First-principles data

1. C$_5$FeS$_5$ (space group C2/c), at 6 gigapascals: rMGGAC harmonic mean of the directional hole effective masses 1.270 m_0
2. BaHfBi$_2$O$_8$ (space group C2/m): LAK (remark: doubtful) harmonic mean of the directional hole effective masses 5.233 m_0
3. Cs$_4$RbCuSb$_2$ (space group R$\bar{3}$m), +2% strain along [1$\bar{1}$00], no Poisson relaxation: hybrid DFT (HSE06) (remark: doubtful) harmonic mean of the directional hole effective masses 0.960 m_0
4. Cd$_2$HgMgTe$_4$ (space group Cm): DFT-PBEsol harmonic mean of the directional hole effective masses 0.139 m_0